First-principles data

| compound | space group | theory | mean atomic volume [Å³/atom] |
|---|---|---|---|
| NbGa2 | P6/mmm | r2SCAN | 16.0 |